First-principles data

formula, space group, system, method, remark, result
cubic ordered Ga0.75Al0.25P, #215, "Na at the Ga position, ordered alloy", DFT-HSE06, -, "minimum Na–P interatomic distance in charge state 0 2.62 Å; Na off-site displacement, q = 0 0.29 Å; minimum Na–P interatomic distance in charge state -1 2.58 Å; Na off-site displacement, q = -1 0.20 Å; minimum Na–P interatomic distance in charge state -2 2.56 Å; Na off-site displacement, q = -2 0.02 Å"
dissociation AlH2(Me-amd)* → AlH2* + Me-amd* on the Al/Ru-terminated RuAl(110) surface, -, "Me-amd: N,N'-dimethylacetamidinate", optB88-vdW//rev-vdW-DF2, "the same calculation in rev-vdW-DF2 missed its lab check; only an estimate, as no saddle converged; further bonds break past the saddle", "activation barrier relative to the adsorbed reactant 1.72 eV; Ea,app (from the gas-phase reactant) -2.10 eV"